Simulation summary

Palladium on the silver site in wurtz-stannite Ag2CdSiS4 was studied in the study of a defect (r2SCAN, along one configuration coordinate), where its Huang–Rhys parameter S of the defect center equals 24.7 and its width of the acceptor-related luminescence band at room temperature equals 0.39 eV.

N on O's site in BaTi4(PO4)6 (space group R-3) was studied in the study of a defect (r2SCAN, along one configuration coordinate), where its Huang–Rhys parameter S of the defect center equals 15.6 and its width of the acceptor-related luminescence band at room temperature equals 0.738 eV.

Nitrogen on the oxygen site in cubic MgO2 was studied in the study of a defect (r2SCAN, along one configuration coordinate), where its Huang–Rhys parameter S of the defect center equals 31.2 and its width of the acceptor-related luminescence band at room temperature equals 0.968 eV.

Within the study of a defect (r2SCAN+rVV10, along one configuration coordinate), nitrogen on the oxygen site in SO2F2 (space group P4_12_12) is found to have a Huang–Rhys parameter S of the defect center of 9.2 and a width of the acceptor-related luminescence band at room temperature of 0.787 eV.

Within the study of a defect (r2SCAN+rVV10, along one configuration coordinate), As on Se's site in Ag2CdSiSe3S (space group Cm) is found to have a Huang–Rhys parameter S of the defect center of 6.6 and a width of the acceptor-related luminescence band at room temperature of 0.24 eV.

Within the study of a defect (r2SCAN+rVV10, along one configuration coordinate), nitrogen on the oxygen site in brownmillerite Sr2ScGaO5 is found to have a Huang–Rhys parameter S of the defect center of 18.6 and a width of the acceptor-related luminescence band at room temperature of 0.62 eV.

Within the study of a defect (r2SCAN+rVV10, along one configuration coordinate), Zn on Ga's site in Ga7Te10 (space group R32) is found to have a Huang–Rhys parameter S of the defect center of 46.0 and a width of the acceptor-related luminescence band at room temperature of 0.39 eV.

Sodium on the cadmium site in Cd4TeSe3 (space group Pmm2) was studied in the study of a defect (r2SCAN+rVV10, along one configuration coordinate), where its Huang–Rhys parameter S of the defect center equals 24.8 and its width of the acceptor-related luminescence band at room temperature equals 0.31 eV.

Nitrogen on the oxygen site in cassiterite (SnO2) was studied in the study of a defect (r2SCAN, along one configuration coordinate), where its Huang–Rhys parameter S of the defect center equals 16.6 and its width of the acceptor-related luminescence band at room temperature equals 0.584 eV.

N on O's site in Ba2InGaO5 (space group Imma) was studied in the study of a defect (r2SCAN+rVV10, along one configuration coordinate), where its Huang–Rhys parameter S of the defect center equals 15.9 and its width of the acceptor-related luminescence band at room temperature equals 0.56 eV.

Lead on the bismuth site in BiCoC3O3 (space group I4_1/amd) was studied in the study of a defect (r2SCAN+rVV10, along one configuration coordinate), where its Huang–Rhys parameter S of the defect center equals 3.7 and its width of the acceptor-related luminescence band at room temperature equals 0.43 eV.

Nickel on the copper site in Cu2GeTeS2 (space group Imm2) was studied in the study of a defect (r2SCAN, along one configuration coordinate), where its Huang–Rhys parameter S of the defect center equals 9.3 and its width of the acceptor-related luminescence band at room temperature equals 0.21 eV.

Within the study of a defect (r2SCAN, along one configuration coordinate), Mg on Al's site in Y4Al4O11 (space group P1) is found to have a Huang–Rhys parameter S of the defect center of 15.1 and a width of the acceptor-related luminescence band at room temperature of 0.61 eV.

Within the study of a defect (r2SCAN, along one configuration coordinate), nitrogen on the oxygen site in Ba3Te2O9 (space group P6_3/mmc) is found to have a Huang–Rhys parameter S of the defect center of 20.8 and a width of the acceptor-related luminescence band at room temperature of 0.636 eV.

Tin on the antimony site in Sb16Se21S3 (space group P-1) was studied in the study of a defect (r2SCAN+rVV10, along one configuration coordinate), where its Huang–Rhys parameter S of the defect center equals 21.0 and its width of the acceptor-related luminescence band at room temperature equals 0.35 eV.

Within the study of a defect (r2SCAN, along one configuration coordinate), silicon on the phosphorus site in β-CdP2 (space group P4_32_12) is found to have a Huang–Rhys parameter S of the defect center of 5.0 and a width of the acceptor-related luminescence band at room temperature of 0.22 eV.

Ge on As's site in monoclinic As2Se3 (space group P21/c) was studied in the study of a defect (r2SCAN+rVV10, along one configuration coordinate), where its Huang–Rhys parameter S of the defect center equals 27.0 and its width of the acceptor-related luminescence band at room temperature equals 0.38 eV.

Within the study of a defect (r2SCAN, along one configuration coordinate), antimony on the tellurium site in Te2O5 (space group P2_1) is found to have a Huang–Rhys parameter S of the defect center of 27.9 and a width of the acceptor-related luminescence band at room temperature of 0.672 eV.

Nickel on the copper site in Cu2InAlTe4 (space group I-4) was studied in the study of a defect (r2SCAN+rVV10, along one configuration coordinate), where its Huang–Rhys parameter S of the defect center equals 7.6 and its width of the acceptor-related luminescence band at room temperature equals 0.20 eV.

Li on Mg's site in Mg4CdSe5 (space group P3m1) was studied in the study of a defect (r2SCAN+rVV10, along one configuration coordinate), where its Huang–Rhys parameter S of the defect center equals 31.7 and its width of the acceptor-related luminescence band at room temperature equals 0.539 eV.

Sodium on the cadmium site in Cd2SnSiP4 (space group I-4) was studied in the study of a defect (r2SCAN, along one configuration coordinate), where its Huang–Rhys parameter S of the defect center equals 11.7 and its width of the acceptor-related luminescence band at room temperature equals 0.33 eV.

Within the study of a defect (r2SCAN, along one configuration coordinate), P on S's site in Mg3CdS4 (space group P-43m) is found to have a Huang–Rhys parameter S of the defect center of 16.8 and a width of the acceptor-related luminescence band at room temperature of 0.43 eV.

Within the study of a defect (r2SCAN, along one configuration coordinate), silicon on the vanadium site in β-Zn2V2O7 (space group C2/m) is found to have a Huang–Rhys parameter S of the defect center of 18.6 and a width of the acceptor-related luminescence band at room temperature of 0.673 eV.

Cobalt on the tin site in 4H-SnS2 was studied in the study of a defect (r2SCAN+rVV10, along one configuration coordinate), where its Huang–Rhys parameter S of the defect center equals 107.9.

Nitrogen on the oxygen site in moganite (SiO2) was studied in the study of a defect (r2SCAN, along one configuration coordinate), where its Huang–Rhys parameter S of the defect center equals 12.3 and its width of the acceptor-related luminescence band at room temperature equals 0.857 eV.

Sn on Sb's site in Zn2Si2SbAs3 (space group C2) was studied in the study of a defect (r2SCAN, along one configuration coordinate), where its Huang–Rhys parameter S of the defect center equals 4.4 and its width of the acceptor-related luminescence band at room temperature equals 0.19 eV.

Ga on Ge's site in orthorhombic GeS (space group Pnma) was studied in the study of a defect (r2SCAN+rVV10, along one configuration coordinate), where its Huang–Rhys parameter S of the defect center equals 9.8 and its width of the acceptor-related luminescence band at room temperature equals 0.30 eV.

Within the study of a defect (r2SCAN+rVV10, along one configuration coordinate), tin on the antimony site in Sb4Se3S3 (space group Pmc2_1) is found to have a Huang–Rhys parameter S of the defect center of 21.4 and a width of the acceptor-related luminescence band at room temperature of 0.32 eV.

Antimony on the tellurium site in MgCd3Te4 (space group Amm2) was studied in the study of a defect (r2SCAN+rVV10, along one configuration coordinate), where its Huang–Rhys parameter S of the defect center equals 16.3 and its width of the acceptor-related luminescence band at room temperature equals 0.30 eV.